Computed values

r2SCAN meta-GGA predicts that ZnCu14Si (No. 38) has a D(E_F) of 0.31 per eV per atom.
r2SCAN meta-GGA predicts that V2Mo2C3 (C2/m) has a D(E_F) of 0.50 per eV per atom.
r2SCAN meta-GGA gives Al3Ga4AuCa2 (No. 115) a D(E_F) of 0.22 per eV per atom.
r2SCAN meta-GGA predicts that Cr3HfGe2 (No. 194) has a D(E_F) of 0.41 per eV per atom.
r2SCAN meta-GGA predicts that Ag2ZnGa (P4/mmm) has a D(E_F) of 0.23 per eV per atom.
r2SCAN meta-GGA predicts that AuSc (No. 11) has a D(E_F) of 0.70 per eV per atom.
r2SCAN meta-GGA predicts that V2RuIr5 (Amm2) has a D(E_F) of 0.48 per eV per atom.
r2SCAN+rVV10 predicts that FeK4Se4 (No. 137) has a D(E_F) of 0.40 per eV per atom.